Calculated properties

According to HSE06, hexagonal Ta2HfB6 in P6/mmm, hexagonal (remark: doubtful: it includes the strain energy of another functional's geometry) has a formation energy from the elements of -0.85 eV/atom.